formula  functional  remark  result
I4/mmm In(101) on R-3m PdCoO2(0001)  r²SCAN+rVV10  -  interfacial work of separation 3.75 J/m2; shortest nearest-neighbour distance across the interface 2.51 Å; work function of In minus that of PdCoO₂ -0.540 eV
SrAl₄O₇(100) with a TaB₂(0001) overlayer  r²SCAN+rVV10 with HSE06 band edges  this method failed a lab check: a barrier's change between two metals on one substrate  Schottky barrier to the conduction band 0.862 eV; Schottky barrier to the valence band 4.73 eV
PbSb₂O₆(112̄0)/TiO₂(101) (P4₂/mnm) junction  r²SCAN+rVV10 with HSE06 band edges  -  valence-band offset (PbSb₂O₆ minus TiO₂) -0.154 eV; conduction-band offset (PbSb₂O₆ minus TiO₂) -0.314 eV
Pt(111)/Li₂SiO₃(100)  r²SCAN+rVV10 with HSE06 band edges  -  Schottky barrier to the conduction band 4.50 eV
BN/WSi₂N₄ van der Waals heterostructure  r²SCAN+rVV10 with HSE06 band edges  this method failed a lab check: barrier for holes  valence-band offset (WSi₂N₄ minus BN) 1.02 eV
Ti₃AlC₂(0001) on a cubic PbTiO₃(100) substrate  r²SCAN+rVV10  -  shortest nearest-neighbour distance across the interface 2.03 Å; interfacial dipole shift 1.00 eV
FeNi₃(111) on a Sb₂TeSe₂(0001) substrate  r²SCAN+rVV10  this method failed a lab check: work of separation  interfacial work of separation 1.31 J/m2
In₂Ge₂O₇(110)/TiO₂(100) (P4₂/mnm) junction  r²SCAN+rVV10 with HSE06 band edges  -  valence-band offset (In₂Ge₂O₇ minus TiO₂) -0.653 eV; conduction-band offset (In₂Ge₂O₇ minus TiO₂) -0.150 eV